compound; system; method; remark; result
clean Pt(111); "reaction MoCl5 → MoCl4* + Cl* at a full inhibitor layer of trimethoxy(propyl)silane (bound by Si(nPr)(OMe)3 → SiC6H15O3* + ½ H2; 1.8 per nm²), less one molecule per cell,, cell footprint 1.67 nm²"; r2SCAN+rVV10; -; "reacting Mo-Cl distance at the transition state 3.39 Å; reacting Mo-Pt distance at the transition state 2.46 Å; reacting Cl-Pt distance at the transition state 2.33 Å"
bare Cu(111); "reaction MoCl5 → MoCl4* + Cl* at a full inhibitor layer of acetylacetone (enol) (bound by Hacac → C5H7O2* + ½ H2; 2.7 per nm²), less one molecule per cell,, 1.48 nm² cell"; r2SCAN+rVV10; an unconfirmed saddle; "reacting Mo-Cl distance at the transition state 3.57 Å; reacting Mo-Cu distance at the transition state 2.53 Å; reacting Cl-Cu distance at the transition state 2.50 Å"
bare Co(0001); "reaction MoCl5 → MoCl4* + Cl* at a full inhibitor layer of aniline (bound by aniline → C6H6N* + ½ H2; 2.0 per nm²), less one molecule per cell,, 1.47 nm² cell"; r2SCAN+rVV10; an unconfirmed saddle; "reacting Mo-Cl distance at the transition state 3.26 Å; reacting Cl-Co distance at the transition state 2.42 Å"
clean W(110); "reaction MoO2Cl2 → MoO2Cl* + Cl* at a full inhibitor layer of 3-hexyne (bound by hexyne → C6H9* + ½ H2; 3.4 per nm²), less one molecule per cell,, cell footprint 1.48 nm²"; r2SCAN+rVV10; an unconfirmed saddle; "reacting Mo-Cl distance at the transition state 2.46 Å; reacting Mo-W distance at the transition state 2.77 Å; reacting Cl-W distance at the transition state 3.16 Å"
clean Mo(110); "reaction MoO2Cl2 → MoO2Cl* + Cl* at a full inhibitor layer of methanesulfonic acid (bound by MeSO3H → CH3SO3* + ½ H2; 5.9 per nm²), less one molecule per cell,, cell footprint 1.54 nm²"; r2SCAN+rVV10; "its electronic state is in doubt; the inhibitors move aside, over an unknown barrier; the reference layer relaxed to a lower form"; "reacting Mo-Cl distance at the transition state (shorter of two) 2.46 Å; reacting Mo-Cl distance at the transition state (longer of two) 3.32 Å"
pristine TiN(100); "reaction MoCl5 → MoCl4* + Cl* at a full inhibitor layer of trichloro(propyl)silane (bound by Si(nPr)Cl3 → SiC3H7Cl2* + Cl*; 1.7 per nm²), less one molecule per cell,, cell footprint 1.78 nm²"; r2SCAN+rVV10; "an unconfirmed saddle; its electronic state is in doubt"; "reacting Mo-Cl distance at the transition state 3.55 Å; reacting Cl-Ti distance at the transition state 2.87 Å"